{"formula": "InGeBr3", "sg": "R-3", "xc": "r2SCAN", "hole mass (harmonic mean over directions) [m_e]": 0.438}
{"formula": "Zn₃Hg₂Se₂Te₃", "sg": "Cm", "xc": "r2SCAN", "hole mass (harmonic mean over directions) [m_e]": 0.153}
{"formula": "BiSb₃P₄S₄", "sg": "P1", "xc": "r2SCAN+D3(BJ)", "hole mass (harmonic mean over directions) [m_e]": 0.393}
{"formula": "Ta2Cr2O11", "sg": "R-3m", "xc": "r2SCAN+D3(BJ)", "remark": "doubtful", "hole mass (harmonic mean over directions) [m_e]": 2.172}
{"formula": "MoBiF₆", "sg": "R3̄", "xc": "PBEsol", "remark": "doubtful", "hole mass (harmonic mean over directions) [m_e]": 3.443}
{"formula": "BiSbSe₃", "case": "2D slab", "xc": "PBEsol+D3", "hole mass (harmonic mean over directions) [m_e]": 0.860}
{"formula": "Mg₂CdHgSe₄", "sg": "Cm", "xc": "PBEsol", "hole mass (harmonic mean over directions) [m_e]": 0.272, "shear modulus (Hill average) [GPa]": 14.72, "Young's modulus (Hill average) [GPa]": 40.15, "Poisson's ratio (Hill average)": 0.364, "longitudinal speed of sound in a polycrystal [km/s]": 3.649}
{"formula": "SnPbGe₄Si₁₀", "sg": "Amm2", "xc": "r2SCAN", "hole mass (harmonic mean over directions) [m_e]": 0.153, "median energy of the optical transitions [eV]": 3.717, "energy of mixing from SnGe2Si5 and PbGe2Si5 in the I-42m structure [meV/atom]": 0.396}
{"formula": "MgSn₃O₄", "sg": "C2/m", "case": "2D slab, 1L", "xc": "r2SCAN+D3(BJ)", "hole mass (harmonic mean over directions) [m_e]": 3.182}
{"formula": "BaPb₃Mg₂F₁₂", "sg": "Amm2", "xc": "PBEsol", "hole mass (harmonic mean over directions) [m_e]": 1.782}
{"formula": "Nb₃SBr₇", "sg": "P3m1", "case": "2D slab, 1L", "xc": "rVV10", "hole mass (harmonic mean over directions) [m_e]": 4.309}
{"formula": "SnPt₃S₈", "sg": "P3̄m1", "xc": "TASK", "hole mass (harmonic mean over directions) [m_e]": 1.017}